According to EV93, Li4H2O2BrCl (Pm) has an electron band mass of 0.54 m₀.
According to DFT-LDA, CsRbCa2P2 (P4mm) has an electron band mass of 0.36 m₀.
At the DFT (r2SCAN) level, Sc2In3GaN6 (C2/m) shows an electron band mass of 0.20 m₀.
At the r2SCAN+D3(BJ) level, K2NaSbO4 (I-4) shows an electron band mass of 0.49 m₀.
According to hybrid DFT (HSE06), RbNaTeBr6 (P312) has an electron band mass of 1.46 m₀.
According to HSE12+SOC, BaPbSe2 (P63/mmc) has an electron band mass of 0.25 m₀.
At the hybrid DFT (HSE06) level, LiZn2AlSe4 (I-4) shows an electron band mass of 0.19 m₀.
According to optPBE-vdW, MgCdZn2TeS3 (Cm) has an electron band mass of 0.15 m₀.
At the r2SCAN-L level, MgCdZn2Te4 (R3m) shows an electron band mass of 0.12 m₀.
According to AM05, BaSiCl6 (Fm-3m) has an electron band mass of 0.53 m₀.
According to DFT (PBEsol), Ag2PbBr4 (C2/m) has an electron band mass of 0.43 m₀.
According to WC, LiTaOsGe (F-43m) has an electron band mass of 0.36 m₀.
At the r2SCAN+D3(BJ) level, CsLiSnBr6 (P312) shows an electron band mass of 0.94 m₀.
At the hybrid DFT (HSE06) level, Ti2N2O (Cmc21) shows an electron band mass of 0.85 m₀.
At the WC level, LiInSnTe3Se (P1) (remark: doubtful) shows an electron band mass of 0.12 m₀.
According to DFT (r2SCAN), RbRhTe2 (R-3m) has an electron band mass of 0.23 m₀.